First-principles data

crystal  space group  system  method  remark  result
the gas-phase dissociation H2CS⁺ → CH2 + S⁺  -  -  ωB97M-V//ωB97X-D3(BJ)  not checked against measurements  dissociation energy at 0 K 6.79 eV
zinc-blende Ge₀.₅Si₀.₅  F4̄3m  Co atom occupying a Si lattice site  HSE06  this method missed its lab check on levels  zero phonon line (electron capture at charge 0) 0.73 eV